Calculated properties

We ran DFT (r2SCAN) on YMn6SnSi3Ge2 (space group P-6m2) and found that its density of states N(E) averaged over approximately E$_F$ ± 0.4 eV is 0.403 states/eV per atom, its spin polarisation in the vicinity of the Fermi level is -18.69 % and its maximum atom-resolved spin moment is 2.411 μB.
When the neutral Ni vacancy (V$_{Ni}$) (site 2 of 3) in monoclinic PtNiSi$_2$ (space group Pm) (24-atom supercell) is calculated with r²SCAN+rVV10, the density of states N(E) averaged over approximately E$_F$ ± 0.4 eV is 0.290 states/eV per atom.